Computed values

We ran PBE0-D3(BJ)//ωB97X-D3(BJ) on gaseous MnCp(CO)(PF3) (name: carbonyl(cyclopentadienyl)(trifluorophosphine)manganese) (remark: not checked against measurements) and found that its anion vertical detachment energy is 1.98 eV.